Simulation summary

According to HSE06, the (010) surface of CdGe2O5 (space group P-1) (9.9 Å film) has a calculated smallest direct gap of 3.361 eV.
At the PBEsol level, the (112̄0) surface of delafossite CuAlO₂ (space group #166) (10.0 Å slab) shows a calculated smallest direct gap of 1.630 eV.
At the LDA level, the (100) surface of HgSe (space group #59) (4.3 Å slab) shows a calculated smallest direct gap of 1.332 eV. As measured, bulk HgSe (F-43m) has a band gap of 0.0 eV (zero-gap material).
At the r2SCAN+D3(BJ) level, the (100) surface of Ga₂O₃ (space group #60) (3.7 Å slab) shows a calculated smallest direct gap of 2.532 eV. In experiments on bulk Ga2O3 (β, C2/m), the smallest direct gap is 4.9 eV (ARPES).
At the HSE06 level, the (010) surface of Cd₂HgSe₂Te (space group #44) (11.1 Å slab) shows a calculated smallest direct gap of 1.485 eV.
At the PBEsol level, the (100) surface of Na2InGaSe4 (space group I-4) (6.7 Å film) shows a calculated smallest direct gap of 1.330 eV.
At the N12-SX level, the (100) surface of Cs₂MgCl₄ (space group #139) (10.1 Å slab) shows a calculated smallest direct gap of 5.633 eV.
At the r2SCAN level, the (010) surface of Cd2SeTe (space group Cm) (6.7 Å film) shows a calculated smallest direct gap of 2.075 eV.